First-principles data

Formula, Symmetry, System, Theory, Relative volume change [%]
Sc₂PBr, P4/mmm, external pressure of 8 GPa, DFT (PBEsol), -7.366
InAl₂, I4/mmm, external pressure of 4 GPa, DFT (PBEsol), -5.573
trigonal K₁.₅Na₀.₅CrO₄, -, external pressure of 1.5 GPa, DFT (PBE), -4.551
ordered Mg₀.₅Zn₀.₅O, P3m1, external pressure of 7.5 GPa, DFT (PBE), -5.328
TaVN2, P3m1, at 1.5 GPa, DFT (PBEsol), -0.591
ordered Mg₀.₅Zn₀.₅Se, R3m, external pressure of 3 GPa, DFT (PBEsol), -4.756
TaNiAl₂, I4/mmm, external pressure of 1.5 GPa, DFT (PBEsol), -0.937
SnC, P6₃mc, external pressure of 16 GPa, DFT (PBEsol), -9.056
Pt₂Pd₃Ge₂Si₃, P3m1, external pressure of 5 GPa, r2SCAN meta-GGA, -3.708
GeZrO3, I4/m, at 0.5 GPa, rev-vdW-DF2, -2.265
In8WSSe6, P3m1, at 1 GPa, r2SCAN+rVV10, -2.803
Pb₂BiTaO₆, P4/mmm, external pressure of 6 GPa, DFT (PBE), -4.907
ZrSiO₄, R3̄m, external pressure of 6 GPa, DFT (PBE), -5.768
AlB7P8, P-6m2, at 4.5 GPa, PBE+D3(BJ), -9.959
TiNbO₄, P4̄m2, external pressure of 1.5 GPa, DFT (PBEsol), -0.857
SnSTe, P3m1, external pressure of 2 GPa, PBE+D3(BJ), -4.633
CsInO2, P63/mmc, at 4 GPa, DFT (PBEsol), -3.816
IrCo₃GeSi₃, R3, external pressure of 2.5 GPa, DFT (PBEsol), -1.022
AgCu₂AuSn₂, I4mm, external pressure of 3 GPa, DFT (PBEsol), -2.849
TiMoN₂, P6₃/mmc, external pressure of 16 GPa, DFT (PBEsol), -4.325
SrTi2SnO6, P4/mmm, at 1.5 GPa, r2SCAN meta-GGA, -0.770
Ti₂MoAlC₂, P6₃mc, external pressure of 2.5 GPa, DFT (PBE), -1.336
Al₄C₂Sn, R3m, external pressure of 8 GPa, PBE+D3(BJ), -7.273
TiTaNbN₃, P3m1, external pressure of 20 GPa, DFT (PBEsol), -5.292
Sr₂TiIrS₆, I4/m, external pressure of 3 GPa, DFT (PBE), -3.540
Nb₃RuCN₂, I4mm, external pressure of 4 GPa, r2SCAN meta-GGA, -1.320
Co₃PdSi₄, R3, external pressure of 4 GPa, DFT (PBEsol), -1.702
CuCdInO₃, P3m1, external pressure of 20 GPa, r2SCAN meta-GGA, -11.10
ordered Cd₀.₅Zn₀.₅Te, R3m, external pressure of 2 GPa, DFT (PBE), -4.547
Pt₂Al₃, P3̄m1, external pressure of 15 GPa, r2SCAN meta-GGA, -7.189
RuFeAl₂, P4/mmm, external pressure of 2 GPa, DFT (PBE), -1.084
AuAgZn₆, R3̄m, external pressure of 7.5 GPa, DFT (PBE), -6.835